First-principles data

monoclinic hafnia, F_O-In_Hf associate, charge -1, spin 1/2, on the O site with 3 Hf at a mean 2.08 Å, about C1 symmetry, nucleus: O with 3 Hf at 2.11 to 2.20 Å and 1 In at 2.29 Å, 2.29 Å from the atom with the most spin by DD-PBE0 on HSE06 geometries (remark: this charge is never the stable one) => isotropic ¹⁷O hyperfine constant A_iso -44.1 MHz, ¹⁷O anisotropic HFCC A_aniso (A∥ = A_iso + 2A_aniso) -3.20 MHz, electric quadrupole interaction constant eQV_zz/h of O-17 0.61 MHz, N↑ − N↓ in the atom's Voronoi cell 0.036 electrons
TaC (Fm-3m), dissolved Hf, rich limits set by the pure elements or spontaneous vacancies, ignoring other compounds by RPBE on r2SCAN geometries (remark: the same calculation in r2SCAN missed its lab check) => equilibrium activation energy for diffusion by the Ta vacancy mechanism, relative to its most stable site (Ta-rich limit) 7.85 eV, C-rich equilibrium activation enthalpy of diffusion via V_Ta, with its most stable site as the zero of energy 7.43 eV